DFT results

Within PBEsol, NaCl-type strontium telluride is found to have a mean lattice thermal conductivity at 300 K of 9.230 W/(m K) and a mean lattice thermal conductivity at 300 K with a single isotope of each element of 9.524 W/(m K).